r2SCAN with HSE06 band edges run on film of Ag on CdS(000-1) (remark: this method failed a lab check: a barrier's change between two contacts on one III–V crystal; this method failed a lab check: a barrier's change between two nitrides or other such compounds on Si or Ge) finished: n-type Schottky barrier height = 0.257 eV, p-type Schottky barrier height = 1.91 eV; vs measured: Ag on CdS: Schottky barrier for electrons 0.56 eV (300 K, n-type, highest reported value)
r2SCAN+rVV10 with HSE06 band edges run on ML SnS contacted by Cu(100) (remark: this method failed a lab check: a barrier's change between two contacts, against spectra) finished: n-type Schottky barrier height = 0.760 eV, p-type Schottky barrier height = 1.38 eV
r2SCAN+rVV10 with HSE06 band edges run on Co(0001)/AlF3(10−10) interface finished: n-type Schottky barrier height = 2.99 eV
r2SCAN+rVV10 with HSE06 band edges run on Ca2V2O7(001) (P-1) covered by ZrTe3(001) (P2_1/m) (remark: this method failed a lab check: a barrier's change between two metals on one substrate) finished: n-type Schottky barrier height = 1.73 eV, p-type Schottky barrier height = 2.78 eV
r2SCAN+rVV10 with HSE06 band edges run on Bi2O2Se(112) (I4/mmm) covered by In(101) (I4/mmm) (remark: this method failed a lab check: a barrier's change between two metals on one substrate) finished: n-type Schottky barrier height = -0.567 eV, p-type Schottky barrier height = 1.51 eV
r2SCAN with hybrid band edges run on a-Al0.5P0.5O1.45N0.36/GaN insulator-semiconductor interface (remark: a learned potential made the glass; this method failed a lab check: barrier for electrons) finished: ΔEc (Al0.5P0.5O1.45N0.36 relative to GaN) = 3.42 eV
r2SCAN+rVV10 with HSE06 band edges run on CaCd2P2(0001) (P-3m1) covered by WC(10-11) (P-6m2) (remark: this method failed a lab check: a barrier's change between two metals on one substrate) finished: n-type Schottky barrier height = 0.534 eV, p-type Schottky barrier height = 1.08 eV
r2SCAN+rVV10 with HSE06 band edges run on RbErS2(0001) (R-3m) covered by Ti3AlN(100) (Pm-3m), fit 2 (remark: this method failed a lab check: a barrier's change between two metals on one substrate; 4f levels left out) finished: n-type Schottky barrier height = 2.87 eV, p-type Schottky barrier height = 0.292 eV
r2SCAN+rVV10 with HSE06 band edges run on Fm-3m Ni(100) on I-42d SiO2(001) (remark: this method failed a lab check: a barrier's change between two metals on one substrate) finished: n-type Schottky barrier height = 3.36 eV, p-type Schottky barrier height = 4.47 eV; vs measured: Ni on SiO2 (amorphous): Schottky barrier for electrons 3.65 eV (film, metal Fermi level to SiO2 conduction band edge)
r2SCAN+rVV10 with HSE06 band edges run on BaMg2Sb2(0001) (P-3m1) covered by Nb(111) (Im-3m) (remark: this method failed a lab check: a barrier's change between two metals on one substrate) finished: n-type Schottky barrier height = 0.185 eV, p-type Schottky barrier height = 0.981 eV
r2SCAN+rVV10 with HSE06 band edges run on RbDyS2(0001) (R-3m) covered by Pt(111) (Fm-3m), fit 2 (remark: this method failed a lab check: a barrier's change between two metals on one substrate; 4f levels left out) finished: n-type Schottky barrier height = 2.86 eV, p-type Schottky barrier height = 0.280 eV
r2SCAN+rVV10 with HSE06 band edges run on P-31c Ti3O(10-10) on Pmc21 AlGaN2(010) [wurtzite (10-10)] (remark: this method failed a lab check: a barrier's change between two metals on one substrate) finished: n-type Schottky barrier height = 1.18 eV, p-type Schottky barrier height = 3.21 eV